| crystal | symmetry | system | method | remark | result |
|---|---|---|---|---|---|
| beta-Si3N4 | P63/m | interstitial Rh, net spin 1 μB at charge 0 and 0 μB at charge -1 | DFT-HSE06 | the carrier changes its orbital on the way; such barriers missed their lab check, and real ones can be far lower | classical electron-capture energy barrier from the crossing of the configuration-coordinate curves, initial charge 0 0.21 eV; Marcus-theory energy barrier to electron capture, initial charge 0 0.13 eV |
| hcp Ru | P63/mmc | Zn migration by the vacancy mechanism, path: the lowest for long-range travel, on Ru's site, paired with a vacancy of Ru | DFT-PBEsol | a rival form or path lies close; this method missed its lab check | pressure derivative of the migration barrier, dE_m/dP 1.7 Å3; rate of change of the diffusion barrier with equibiaxial tensile strain in the (001) plane -85 meV/%; min. dE_m/dε over orientations (uniaxial stress ∥ [100], tensile ε > 0) -62 meV/%; maximum strain derivative of the migration barrier over orientations, uniaxial stress along [100] (tensile strain positive) 27 meV/% |
| cyclo[CH(SiH2)CHCHCHCH] adsorbed on Mo/Si-terminated tetragonal MoSi2(110) | - | - | rev-vdW-DF2 | this method missed its lab check | formation energy taking SiH4(g), CH4(g) and H2(g) as reference states 3.66 eV |
| Al2Cu | I4/mcm, No. 140 | point defect Ir(Cu) | DFT-r2SCAN | not checked against measurements | solution energy of Ir relative to bulk Ir and bulk Cu -1.66 eV |